Calculated properties

Task: estimate the r²SCAN+rVV10 result for an isolated Ti adatom on Pt(100) (remark: the adatom is metastable, as it's lower once it enters or rearranges the surface).
Answer: shortest distance to an Pt atom at the most stable adsorption site 2.41 Å, had at the global-minimum site (zero at the clean surface's outermost atom) 1.47 Å, Bader charge at the preferred adsorption site 1.53 e and absolute Hirshfeld spin moment of the adatom at its most stable site 0.00 μ_B